Simulation summary

Bi2InO5 (space group Pnma) by DFT-r2SCAN (remark: with most of the surface rearranged) => equilibrium crystal shape (ECS) elongation 1.02, equilibrium morphology flatness 1.226, Wulff area ratio A_{hkl}/A_total for the dominant form 36 %, mean specific surface energy of the Wulff polyhedron 0.50 J m-2, E_form (5 nm NP) -1.244 eV per atom, Wulff shape sphericity Ψ 0.92
Ge2LaNi2 (space group I4/mmm, no. 139) by DFT-r2SCAN => equilibrium crystal shape (ECS) elongation 1, equilibrium morphology flatness 1.36, mean specific surface energy of the Wulff polyhedron 1.15 J m-2, E_form (5 nm NP) -0.539 eV per atom, Wulff shape sphericity Ψ 0.92
Br7Cs3In2 (space group I4/mmm, no. 139) by DFT-r2SCAN => equilibrium crystal shape (ECS) elongation 1, equilibrium morphology flatness 1.03, Wulff shape sphericity Ψ 0.94, contribution of {001} to the surface area of the equilibrium crystal shape (ECS) 15.2 %
Sr9In4H (space group I4/m) by r²SCAN+rVV10 => equilibrium crystal shape (ECS) elongation 1.01, equilibrium morphology flatness 1, Wulff area ratio A_{hkl}/A_total for the dominant form 26 %, mean specific surface energy of the Wulff polyhedron 0.65 J m-2, E_form (5 nm NP) -0.258 eV per atom, Wulff shape sphericity Ψ 0.97
GaN2Zr4 (space group Cmcm, no. 63) by DFT-r2SCAN => equilibrium crystal shape (ECS) elongation 1.09, equilibrium morphology flatness 1.02, Wulff area ratio A_{hkl}/A_total for the dominant form 42 %, mean specific surface energy of the Wulff polyhedron 1.871 J m-2, E_form (5 nm NP) -1.132 eV per atom, Wulff shape sphericity Ψ 0.92
OsSbTe (space group P2_1/c, no. 14) by r²SCAN+rVV10 => equilibrium crystal shape (ECS) elongation 1.02, equilibrium morphology flatness 1.2, Wulff area ratio A_{hkl}/A_total for the dominant form 27 %, mean specific surface energy of the Wulff polyhedron 1.39 J m-2, E_form (5 nm NP) 0.112 eV per atom, Wulff shape sphericity Ψ 0.92
NiSn3 (space group P63/m) by r²SCAN+rVV10 => equilibrium crystal shape (ECS) elongation 1.12, equilibrium morphology flatness 1, Wulff area ratio A_{hkl}/A_total for the dominant form 39 %, mean specific surface energy of the Wulff polyhedron 0.66 J m-2, E_form (5 nm NP) 0.130 eV per atom, Wulff shape sphericity Ψ 0.95
Hf3MgN4 (space group Pm-3m, no. 221) by DFT-r2SCAN => equilibrium crystal shape (ECS) elongation 1, equilibrium morphology flatness 1, Wulff area ratio A_{hkl}/A_total for the dominant form 100 %, mean specific surface energy of the Wulff polyhedron 1.608 J m-2, E_form (5 nm NP) -1.657 eV per atom, Wulff shape sphericity Ψ 0.81
CaY2O2 (space group I4/mmm) by r²SCAN+rVV10 => equilibrium crystal shape (ECS) elongation 1, equilibrium morphology flatness 1.21, mean specific surface energy of the Wulff polyhedron 0.804 J m-2, E_form (5 nm NP) -2.361 eV per atom, Wulff shape sphericity Ψ 0.90
2H-BaNiO3 (space group P63/mmc) by r²SCAN+U => equilibrium crystal shape (ECS) elongation 2.43, equilibrium morphology flatness 1, Wulff area ratio A_{hkl}/A_total for the dominant form 71 %, mean specific surface energy of the Wulff polyhedron 0.89 J m-2, E_form (5 nm NP) -1.771 eV per atom, Wulff shape sphericity Ψ 0.849
Cl6Mn2Sn (space group P-31m, no. 162) by r²SCAN+U+rVV10 => equilibrium crystal shape (ECS) elongation 1, equilibrium morphology flatness 1.148, mean specific surface energy of the Wulff polyhedron 0.29 J m-2, E_form (5 nm NP) -1.393 eV per atom, Wulff shape sphericity Ψ 0.95
In2MgS4 (space group C2/m, no. 12) by r²SCAN+rVV10 => equilibrium crystal shape (ECS) elongation 1.14, equilibrium morphology flatness 1.22, Wulff area ratio A_{hkl}/A_total for the dominant form 48 %, mean specific surface energy of the Wulff polyhedron 0.464 J m-2, E_form (5 nm NP) -0.924 eV per atom, Wulff shape sphericity Ψ 0.85